## trivalent Si (bonded to one Ge, one O and one Si) with added F near the interface of the HfO2/SiO2 gate dielectric with strained Si0.5Ge0.5(001) lattice-matched to Si, d = 0.6 Å into Si0.5Ge0.5, measured from interface 1 (SiO2 on the upper (001) face of Si0.5Ge0.5)
DFT-r2SCAN results
remark: one site in one model; the site was built around H, so may be tight; a lower structure may be missing; not checked against measurements
binding energy (positive if bound) relative to interstitial F 6.6 Å into the Si0.5Ge0.5 (Fermi level at the VBM of Si0.5Ge0.5): 3.25 eV
binding energy (positive if bound) relative to interstitial F 6.6 Å into the Si0.5Ge0.5 (Fermi level at mid-gap of Si0.5Ge0.5): 3.27 eV
binding energy (positive if bound) relative to interstitial F 6.6 Å into the Si0.5Ge0.5 (Fermi level at the CBM of Si0.5Ge0.5): 3.06 eV